Simulation summary

1. wurtzite BeO (space group P63mc), interstitial Ti, in the lowest form on its migration path: r²SCAN (remark: not checked against measurements) defect relaxation volume in charge state +2 at EF = E_VBM 19.5 Å³, relaxation volume for q = +2, EF at the CBM 35.3 Å³
2. magnesium monoxide (MgO) (space group Fm3̄m), Rh on the Mg site (Rh_Mg), ground-state structure at each charge state q: HSE (remark: not checked against measurements) relaxation volume in charge state 0 3.7 Å³
3. hexagonal lanthanum sesquioxide (space group P3̄m1), Ge–N complex (Ge_La–N_O), ground-state structure at each charge state q: HSE (remark: not checked against measurements) defect relaxation volume in charge state +2 at EF = E_VBM 1.0 Å³, relaxation volume for q = +2, EF at the CBM 2.6 Å³, sensitivity of the defect formation energy to biaxial tensile strain in the (001) plane, charge state +2, electron chemical potential at the VBM 134 meV/%, minimum ∂E_form/∂ε over orientations, uniaxial tension along [100] with lateral relaxation, charge state +2, Fermi level at Ev -67 meV/%, max. dE_f/dε over orientations (uniaxial stress ∥ [100], tensile ε > 0, q = +2, EF = E_VBM) 82 meV/%
4. low quartz (silicon(IV) oxide), B–Hf complex (B_Si–Hf_Si), ground-state structure at each charge state q: r²SCAN (remark: not checked against measurements) relaxation volume in charge state 0 7.1 Å³
5. c-elemental silicon, S–Ni complex (S_Si–Niᵢ), ground-state structure at each charge state q: HSE relaxation volume in charge state 0 2.9 Å³, minimum dE_f/dε over defect orientations for biaxial tensile strain in the (001) plane, charge state 0 -124 meV/%, upper bound over defect orientations of the formation energy change per unit tensile biaxial strain in the (001) plane, defect charge 0 28 meV/%, strain derivative of the defect formation energy for uniaxial stress along [110] (tensile strain positive), charge state 0, minimum over defect orientations -153 meV/%, maximum ∂E_form/∂ε over orientations, uniaxial tension along [110] with lateral relaxation, charge state 0 37 meV/%
6. ruthenia (RuO₂) (space group P4₂/mnm), F bound to the Ru vacancy, F coordinated by 2 Ru and 2 O, host O displaced from the lattice sites: r²SCAN (remark: run without spin, though r2SCAN would give the crystal moments; rough, from a coarse k-mesh) relaxation volume 3.1 Å³
7. rutile SnO2 (space group P42/mnm), Os on Sn's site, in its lowest form at each charge: HSE (remark: not checked against measurements) defect relaxation volume in charge state +1 at EF = E_VBM -4.6 Å³, relaxation volume for q = +1, EF at the CBM 4.2 Å³
8. monoclinic hafnium(IV) oxide (space group P2₁/c), Ca–Ti complex (Ca_Hf–Ti_Hf), ground-state structure at each charge state q: r²SCAN (remark: the pair may not be bound; not checked against measurements) defect relaxation volume in charge state -3 at EF = E_VBM 10.6 Å³, relaxation volume for q = -3, EF at the CBM 8.0 Å³
9. fcc nickel, He at an interstitial site (Heᵢ), in the most stable geometry along its diffusion pathway: RPBE (remark: this method missed its lab check) relaxation volume 9.1 Å³
10. β-trisilicon tetranitride (space group P6₃/m), Mg–Mg complex (Mg_Si–Mg_Si), ground-state structure at each charge state q: HSE (remark: the pair may not be bound; not checked against measurements) defect relaxation volume in charge state -3 at EF = E_VBM 20.2 Å³, relaxation volume for q = -3, EF at the CBM 13.5 Å³
11. zinc-blende indium monophosphide, C at an interstitial site (Cᵢ), in the most stable geometry along its diffusion pathway: HSE (remark: the same calculation in r2SCAN missed its lab check) relaxation volume in charge state 0 15.6 Å³
12. bixbyite diindium trioxide, Ge–N complex (Ge_In–N_O), ground-state structure at each charge state q: HSE (remark: not checked against measurements) relaxation volume in charge state 0 -8.9 Å³, minimum dE_f/dε over defect orientations for biaxial tensile strain in the (001) plane, charge state 0 94 meV/%, upper bound over defect orientations of the formation energy change per unit tensile biaxial strain in the (001) plane, defect charge 0 101 meV/%, strain derivative of the defect formation energy for uniaxial stress along [110] (tensile strain positive), charge state 0, minimum over defect orientations 14 meV/%, maximum ∂E_form/∂ε over orientations, uniaxial tension along [110] with lateral relaxation, charge state 0 49 meV/%